Calculated properties

The reaction Ta-N + H2S → Ta-SH + H-N of one molecule with one Ta-N bond in a-Ta3N5 (at one representative 2.09 Å Ta–N bond, attacked Ta coordinated by 5 N, leaving N by 4 Ta at 97°, 99° and 148° to that bond) was studied in PBE0-D3(BJ) on r2SCAN+rVV10 geometries (remark: a learned potential made the glass), where its calculated gap of the cell at Γ (before the molecule comes) equals 3.05 eV and its calculated gap of the cell at Γ (with the molecule beside it, before it reacts) equals 3.01 eV. A C atom (in C5H7O2; bonded to H and 2 C, and to C of the surface) of reacted acetylacetone (enol) (split into C5H7O2 (on C) and H (on C)) on unpassivated diamond (100) 2×1 with symmetric dimers (adsorbate coverage of 0.99 per nm²) was studied in PBEsol ΔSCF on r2SCAN+rVV10 geometries (remark: other products may be lower), where its core-level C 1s binding energy (from the vacuum level of the adsorbate-free surface, calibrated to one measured line) equals 290.50 eV and its core-level C 1s binding-energy shift (relative to the substrate's own line) equals -0.56 eV. hexagonal TiRuP [#189] was studied in HSE06 (remark: not checked against measurements; the lattice has imaginary phonons at 295 K in one or more functionals), where its ballistic conductance per area (across the (0001) plane) equals 0.454 ×10¹⁵ S/m², its ballistic conductance per area (across the (10-10) plane) equals 0.293 ×10¹⁵ S/m², its ballistic conductance per area (across the (11-20) plane) equals 0.286 ×10¹⁵ S/m², its ballistic conductance per area (across the (10-11) plane) equals 0.429 ×10¹⁵ S/m² and its ballistic conductance per area (mean over all planes) equals 0.368 ×10¹⁵ S/m². Within rev-vdW-DF2//r2SCAN+rVV10, a neutral Sb atom on Si's site in clean Si(001)-2×1, with its top layer of As (2.36 nm² cell) (remark: r2SCAN+rVV10 missed its lab check; includes a rearrangement of the surface) is found to have a segregation energy from the ninth atomic layer to the third atomic layer (under a dimer row) (negative if favourable) of 0.20 eV. Within r2SCAN, an O atom (bonded to 4 Zn; 3.23 Å from the defect) at an O vacancy (charge 0; the missing O was bonded to 1 Ga and 3 Zn; nearest metals Ga at 1.5 Å, Zn at 1.6 Å, Zn at 2.7 Å, Zn at 2.8 Å and Zn at 3.1 Å) in amorphous Ga-Zn oxide (Ga:Zn = 1:5) (remark: such values missed their lab check; a learned potential made the glass) is found to have a quadrupole coupling C_Q of ¹⁷O of -1.76 MHz and a field-gradient asymmetry η of 0.33. Within r2SCAN+rVV10, the etch step CH2F2(g) → CH2F (on 1 O) + F (on 1 Ge) (CH2F2 breaking its C-F bond) on GeO2(110) (rutile, P4_2/mnm, clean surface) (1.07 nm² surface cell) (remark: not checked against measurements; sensitive to the slab's thickness) is found to have an activation barrier (from the adsorbed state) of 1.26 eV, a transition-state energy (relative to the separated reactants) of 0.41 eV, a reverse barrier of 2.44 eV and an overall barrier (largest rise from any state to a later one) of 1.26 eV. The band of the scissor of CH2 bonded to C and N (mixed with the antisymmetric deformation of CH3 bonded to C; antisymmetric deformation of CH3 bonded to N; 2 modes per cell) at the reacting site after the step Hf(NEtMe)4 → Hf(NEtMe)3* + NEtMe* on clean (100) face of silicon with p(2×2)-ordered buckled dimers (cell area 1.2 nm²) was studied in r2SCAN+rVV10 (remark: not checked against measurements; the product may have lower forms), where its infrared intensity (per cell, field normal to the surface) equals 0.5 km/mol. Within rev-vdW-DF2//r2SCAN+rVV10, Si2H6 adsorbed on Si0.5Ge0.5(100), with OH on each dimer's Si and H on its Ge, on alternate sides of the row (coverage 0.82 per nm², intact) (remark: not checked against measurements; one random arrangement of the alloy; at best metastable, as a reacted form is lower in r2SCAN+rVV10) is found to have an adsorption energy (negative if bound) of -0.42 eV. Within transition-state theory on r2SCAN+rVV10, one H2O molecule in a-MgAl2O4 (at the limiting aperture of a single model cell, centered 1.09 Å from the closest atom of the undeformed glass, with a nearest contact of 1.47 Å from diffusant H to network O) (remark: not checked against measurements; a learned potential made the glass; bonds of the glass change; for the intact gas, which may also react with the glass; the gas reacts beyond the saddle; uncertain by an order of magnitude or more; a real film may be far more permeable) is found to have a log10 of the permeability in mol/(m s Pa) (that cell's, dilute gas, 25 °C) of -58.4, a log10 of the permeability in mol/(m s Pa) (that cell's, dilute gas, 200 °C) of -42.9 and a log10 of the permeability in mol/(m s Pa) (that cell's, dilute gas, 400 °C) of -35.0. Within ωB97X-D3(BJ), the transition state of the gas-phase ligand metathesis of ReF6 with TiCl4 yielding ReClF5 and TiCl3F (doublet (S = 1/2) path, step 2 of 2) is found to have a Ti-F distance (bond that the reaction forms) of 1.91 Å and a Ti-F Mayer bond order (bond that the reaction forms) of 0.49. Within HSE06, the O_As–N_As complex in zinc-blende GaAs (net charge 0, electron spin 1/2, roughly Cs local symmetry) (remark: this charge is never the stable one) is found to have a net spin on all the As atoms of 0.28 electrons, a net spin on all the Ga atoms of 0.58 electrons, a net spin on all the N atoms of 0.09 electrons and a net spin on all the O atoms of 0.06 electrons. Within r2SCAN with half a core hole, an O atom (neighbours Zn at 1.95 Å (which has 4 O), Zn at 1.96 Å (4 O), Zn at 2.01 Å (4 O), Zn at 2.11 Å (4 O); 2.0 Å from the defect) at an O vacancy (charge +2; the missing O was bonded to 1 Ga and 3 Zn; nearest metals Zn at 2.0 Å, Zn at 2.1 Å, Zn at 2.1 Å, Ga at 2.5 Å and Zn at 3.2 Å) in amorphous In-Ga-Zn oxide (In:Ga:Zn = 1:3:6) (remark: such values missed their lab check; a learned potential made the glass) is found to have a shift of the onset of the O K-edge absorption (relative to the same atom without the defect) of 0.24 eV and a shift of the centroid of the O K-edge absorption (relative to the same atom without the defect) of -0.22 eV. A Ga atom (bonded to 4 O; 2.85 Å from the defect) at interstitial H (charge -1; as H on metal; nearest metals Ga at 1.5 Å, Ga at 2.5 Å, Ga at 2.8 Å, Ga at 3.2 Å and Ga at 3.4 Å) in amorphous Ga2O3 was studied in LAK on r2SCAN geometries (remark: such values missed their lab check; a learned potential made the glass; usually not the lowest form at this charge), where its quadrupole coupling C_Q of ⁷¹Ga equals 32.8 MHz. The Sc_Hf–F_O complex in baddeleyite-type HfO2 (charge -1, spin 1/2, on the O site with 3 Hf at a mean 2.08 Å, about C1 symmetry, nucleus: Hf with 6 O at 2.07 to 2.28 Å and 1 F at 2.19 Å, with the most spin) was studied in DD-PBE0 on HSE06 geometries (remark: hardly checked against measurements for such a metal; the orbital term is left out, and may be large; the isotropic part lacks core polarization), where its isotropic ¹⁷⁷Hf hyperfine coupling a equals -11.6 MHz and its axial ¹⁷⁷Hf hyperfine coupling b (A∥ = a + 2b) equals 7.24 MHz. The band of the rock of CH3 bonded to Si (the highest in wavenumber of 3 such; 3 modes per cell) at the reacting site after the step SiMe3(NMe2) → SiMe3* + NMe2* on bare Ge(100), with buckled dimers (p(2×2)) (1.3 nm² cell) was studied in PBEsol (remark: the product may have lower forms), where its harmonic wavenumber (intensity-weighted mean) equals 813 cm-1. Within binary-encounter-Bethe (BEB) theory on Hartree-Fock orbitals with an ωB97M-V threshold, gaseous ZnMeF (name: fluoro(methyl)zinc) (remark: this method missed its lab check) is found to have a peak total electron-impact ionization cross section of 6.35 Å². Within BEEF-vdW on rev-vdW-DF2 geometries, an ordered monolayer of the carboxylic acid C19H38O2 (R-COOH → RCOO* + H*, R = octadecyl, H* on a surface anion) on bare α-Al2O3(0001) (2.56 molecules per nm², 1 per cell) (remark: this kind of calculation missed its lab check; such changes were mostly too negative) is found to have a change in work function on coating (the step in the vacuum level, with no band bending) of -0.89 eV. Within HSE06 on r2SCAN geometries, an extra W atom in amorphous Si3N4 (charge +3, Fermi level at mid-gap, mean over cells' lowest sites) (remark: not checked against measurements; a learned potential made the glass; the guest binds to a flaw of the glass in some cells; the glass settled further in some cells) is found to have a solution energy (against a free W atom) of -2.88 eV. An ordered monolayer of the carboxylic acid C3H6O2 (R-COOH → RCOO* + H*, R = ethyl, H* on a surface anion) on clean GaN(10-10) surface (2.43 × 10¹⁴ molecules/cm², 2 per cell) was studied in rev-vdW-DF2 (remark: not checked against measurements), where its reaction energy per molecule (from the uncoated surface and the gas, negative if favourable) equals -3.52 eV and its reaction energy per area (from the uncoated surface and the gas, negative if favourable) equals -8.6 eV/nm². The O_i–Al_Y complex in cubic Y2O3 [#206] (charge +2, C1 symmetry, local vibrational mode: the 3rd highest of 3) was studied in r2SCAN (remark: may lie within the host's longitudinal optical band), where its angle of the motion from a ⟨110⟩ direction (for the defect's Al) equals 3 degrees. Within r2SCAN, an In atom (bonded to 5 O at 2.06 to 2.15 Å) in amorphous In-Zn oxide (In:Zn = 5:1) (defect-free, quenched sample 3) (remark: such values missed their lab check, which had only other elements; a learned potential made the glass) is found to have a quadrupole coupling C_Q of ¹¹⁵In of 241 MHz and a field-gradient asymmetry η of 0.34. the Ti-O bond-breaking step in the wet etch of Ti(OH)3-OSi(OH)3 (cluster model of Ti silicate) by aqueous H2O2 (O-O bond retained) (3 additional explicit water molecules, 1 M etchant, pathway in which the metal first binds the incoming group) was studied in PBE0-D3(BJ)/SMD//B3LYP-D4 (remark: this method missed its lab check; includes the metal's uptake of water; the metal may hold too few waters; forms with a further bridge, which can be much lower, were left out), where its Gibbs energy of the third intermediate relative to the separated reactants (with the bond whole and a new group other than water on the metal, 25 °C) equals -37.9 kJ/mol, its Gibbs energy of the fourth transition state relative to the separated reactants (H transfer, 25 °C) equals -1.1 kJ/mol, its Gibbs energy of the fourth intermediate relative to the separated reactants (with the bond whole and a new group other than water on the metal, 25 °C) equals -12.0 kJ/mol, its Gibbs energy of the fifth transition state relative to the separated reactants (Ti-O breaks, 25 °C) equals 4.5 kJ/mol and its Gibbs energy of the product complex relative to the separated reactants (25 °C) equals -11.7 kJ/mol. the gas-phase conversion of WCl5 to WBrCl4 via protonolysis by HBr with release of HCl was studied in ωB97X-D3(BJ), where its activation entropy at 298 K and 1 bar (from separated reactants, doublet path) equals -146.3 J/(mol K) and its zero-point contribution to the activation enthalpy (from separated reactants, doublet path) equals -1.9 kJ/mol. gaseous SeMeCl (name: chloro(methyl)selenium) was studied in binary-encounter-Bethe (BEB) theory on Hartree-Fock orbitals with an ωB97M-V threshold (remark: this method missed its lab check), where its peak total electron-impact ionization cross section equals 10.2 Å².